Computed values

formula, symmetry, case, method, remark, result
diffusive transport of phosphorus along the Rh(111)/TiN(111) coincidence interface (TiN terminated by N), -, "commensurate 16:13 interface supercell, rotated 13.9°, TiN strained -0.4%/-0.4%", DFT-PBEsol, the same calculation in r2SCAN missed its lab check; an idealized interface, migration barrier of the pair of substitutional P and a vacancy on Rh sites (along [-101]) 0.81 eV; migration barrier of the pair of substitutional P and a vacancy on Rh sites (along [1-21]) 0.81 eV
pristine Ge(100) in the p(2×2) asymmetric-dimer structure, -, "band of the rock of CH3 bonded to N (the 3rd highest in wavenumber of 4 such; one mode per cell) at the reacting site after the step SiMe3(NMe2) → SiMe3* + NMe2*, supercell cross-section 1.3 nm²", DFT-PBEsol, not checked against measurements; the product may have lower forms, "infrared intensity (per cell, field normal to the surface) 0.0 km/mol"
a-Al2O3 functionalized with OH at 7.2 groups/nm², -, "C atom (bonded to 2 C and Si) of intact adsorbed SiPh(OMe)3, adsorbed at a surface density of 0.45 × 10¹⁴ per cm²", PBEsol ΔSCF on r2SCAN+rVV10 geometries, "its lab check passed, but had no case like this; one small patch, and a learned potential made the glass; the surface is metastable, as it has a lower form", "core-level C 1s binding energy (from the vacuum level of the adsorbate-free surface, calibrated to one measured line) 289.91 eV"
gas-phase dissociative electron attachment e⁻ + MnCp(CO)2(N2) → Mn(CO)2(N2) + Cp⁻, -, -, r2SCAN-D4//ωB97X-D3(BJ), not checked against measurements; the double hybrid and the other functionals disagree, thermochemical threshold energy at 0 K 2.72 eV
Ag-doped Σ3 (110) twist grain boundary of bcc Mo, -, 1.19 solutes per nm² of boundary, DFT-r2SCAN, this method missed its lab check, segregation energy from its most stable site in bulk Mo (negative if bound) (most stable site) -0.33 eV
OH⁻ attack on an Al(OH)F(H2O)-NHAl(OH)2(H2O) cluster representing AlN with Al–N bond rupture in aqueous medium, -, "1 M etchant, +3 explicit H2O, hydrolytic cleavage", LC-ωPBE-D3(BJ)/SMD//B3LYP-D4, "this method missed its lab check; the metal has fewer neighbors than in many solids, so may react far more easily than its film; the metal may hold too few waters; ωB97M-V's barriers on metals are below measured ones; forms with a further bridge, which can be much lower, were left out", "Gibbs energy barrier at 25 °C (largest rise from the reactants or any minimum reached first) 50.4 kJ/mol; log10 of the Eyring rate per bond in s⁻¹ (25 °C, 1 mol/L of etchant) 4.0"
ruthenium monosilicide, Pm-3m, "vacancy-assisted rhenium migration, replacing silicon, with a silicon-site vacancy as its partner", DFT-r2SCAN, not checked against measurements; activation energies built on it missed their lab check, migration barrier (in all three dimensions) 2.49 eV; top of the highest hop in which the guest moves (above the lowest guest-vacancy pair) 2.49 eV
amorphous gallium-zinc oxide (1:5 Ga:Zn), -, "O atom (bonded to 4 Zn at 1.91 to 2.49 Å), pristine structure from quench run 7", DFT-r2SCAN, such values missed their lab check; a learned potential made the glass, quadrupole coupling C_Q of ¹⁷O -4.41 MHz; field-gradient asymmetry η 0.44
a single Cl adatom on bare MgO(100), -, -, transition-state theory on rev-vdW-DF2 with r2SCAN+rVV10's prefactor, the same calculation in r2SCAN+rVV10 missed its lab check on barriers, rate per path of hopping in the easiest direction (25 °C) 5.5e+08 s⁻¹; rate per path of hopping in the easiest direction (100 °C) 2.7e+09 s⁻¹; rate per path of hopping in the easiest direction (250 °C) 1.6e+10 s⁻¹; rate per path of hopping in the easiest direction (400 °C) 4.4e+10 s⁻¹
shorted metal-ferroelectric-metal structure of Pca2_1 Hf0.5Zr0.5O2(001) with Ti-terminated TiN(111) as top and bottom electrodes, -, "8 cation planes thick, ordered alloy, rock-salt TiN strained to fit the film, abrupt single-domain model, polarization counted from cubic fluorite, with 1/2 O added and 1/2 H added for each outermost cation at its top interface, polarized away from the top interface", r2SCAN+rVV10, not checked against measurements; the film became distorted at an interface; the reference film became distorted at an interface, shift of the top interface's electron barrier from the stoichiometric interface's -0.15 eV
InAlP2 (P-4m2) with Si on 6.25% of the Al sites (6.8×10²⁰ cm⁻³), -, "ordered alloy, periodic array of neutral dopants, at the undoped r2SCAN lattice, no spin-orbit coupling", DFT-r2SCAN, the same calculation in HSE06 missed its lab check, theoretical change in the band gap on doping (between the host-like band edges) -0.022 eV
amorphous indium gallium zinc oxide with an atomic ratio of In:Ga:Zn = 2:1:2, -, "O atom (bonded to 1 In, 1 Ga and 1 Zn; to 2 Ga and 1 Zn without the defect; 2.23 Å from the defect) at interstitial H (charge -1; as H on metal; nearest metals Ga at 1.6 Å, Ga at 1.9 Å, Zn at 3.1 Å, In at 3.1 Å and Ga at 3.4 Å)", DFT-r2SCAN, "not checked against measurements; a learned potential made the glass; usually not the lowest form at this charge; includes a lasting rearrangement of the glass; without the cell's charged background, about 0.2 eV higher per unit of positive charge; with the core hole its sign may differ", initial-state O 1s binding-energy shift (relative to its element's mean in the defect-free film) -0.62 eV; initial-state O 1s binding-energy shift (relative to the same atom without the defect) -0.90 eV